Simulation summary

rMS-RPBEl gives BaAg2AlTe4 (barium silver aluminum telluride) in I-42m, no. 121 a DOS within ~0.2 eV of EF of 0.366 states/eV per atom.

r²SCAN predicts that intermetallic TaNi6Ga in P4/mmm, no. 123 has a DOS within ~0.2 eV of EF of 0.226 states/eV per atom.

r²SCAN predicts that La2Cu2O5 in P42/m has a formation energy per atom of -2.34 eV/atom.

HSE06 predicts that As4SSc6Te in C2/m, no. 12 (-2% uniaxial strain along [001]) has a DOS within ~0.4 eV of EF of 0.278 states/eV per atom.

r2SCAN+rVV10 predicts that GeBiSbTe4 in Cm (-3.6% biaxial strain in the (100) plane, other dimensions held) has a mean nearest-neighbour distance of 2.942 angstrom, a shortest Sb–neighbor distance in the first coordination shell of 2.940 angstrom and a longest center-to-vertex distance in the Sb coordination polyhedron of 3.181 angstrom.

r²SCAN gives intermetallic Ta8Ru3Cu5 in P4mm, no. 99 a mean atomic volume of 15.3 Å3/atom.

BLYP gives intermetallic Ti2FeGa in F-43m, no. 216 (on the lattice of Mn2FeGa) a net magnetization of 0.00 μ_B/atom.

LDA (VWN) predicts that yttrium bromide (YBr3) in R-3, no. 148 has a computed smallest valence-to-conduction band gap at the same k-point of 3.986 eV.

GGA-PBEsol gives MgInSnSb (magnesium indium tin antimonide) in P4mm, no. 99 (-0.75% uniaxial strain along [001]) an E_strain of 0.225 meV/atom and a longitudinal stress in uniaxial tension (+) or compression (−) of -0.259 GPa.

HSE06 gives chalcopyrite silver gallium telluride (+1% biaxial strain in the (001) plane) a lattice strain perpendicular to the (001) planes of -1.286 %.

HSE06 gives La2Ni3MnSi4 (lanthanum nickel manganese silicide) in P-4m2, no. 115 a DOS within ~0.2 eV of EF of 0.388 states/eV per atom, a spin polarisation in the vicinity of the Fermi level of 1.09 % and a highest spin magnetic moment among all atomic sites of 4.078 μB.

HSE06 predicts that intermetallic Hf3Sn in Pm-3n, no. 223 has a DOS within ~0.2 eV of EF of 1.013 states/eV per atom.